{"compound": "AlCl* on Al/Ir-terminated IrAl(110)", "method": "RPBE//rev-vdW-DF2", "remark": "the same calculation in rev-vdW-DF2 missed its lab check on binding energies", "ΔG_ads (harmonic approximation, 200 °C, 10 Pa) [eV]": -1.78, "ΔG_ads (harmonic approximation, 300 °C, 10 Pa) [eV]": -1.54, "ΔG_ads (harmonic approximation, 400 °C, 10 Pa) [eV]": -1.31}
{"compound": "substitutional As at a site 2.2 Å below the Rh(111) surface", "method": "RPBE on rescaled rev-vdW-DF2 geometries", "remark": "the same calculation in rev-vdW-DF2 missed its lab check on pure metals", "ΔE_sub (As from AsH3(g) − 3/2 H2(g), Rh to Rh(s)) [eV]": -0.53, "segregation energy relative to the equivalent site 4.3 Å below the surface (negative if this site is favored) [eV]": -0.20}
{"compound": "dissociative ionization of gas-phase IrCl2Br2 by electron impact to give IrClBr2⁺ + Cl + 2e⁻", "method": "PBE0-D3(BJ)//ωB97X-D3(BJ)", "remark": "not checked against measurements; a ground state's spin is unsure", "thermochemical threshold at 0 K [eV]": 11.46}
{"compound": "TiO2 in the rutile structure with Zr occupying 4 of the Ti sites in 8 formula units", "system": "one stress-free SQS cell, Cm symmetry, axes of ideal rutile with a ≤ b, monodomain, T = 0 K, fixed strain", "method": "LDA", "remark": "the same calculation in r2SCAN+rVV10 missed its lab check; the cell is polar, so this may be a frozen ferroelectric's response; undoped rutile TiO2 comes out much too soft", "average static permittivity ⟨ε_s⟩": 139, "static relative permittivity along the a axis": 151, "static κ along the b axis": 151, "static k value in the c direction": 115}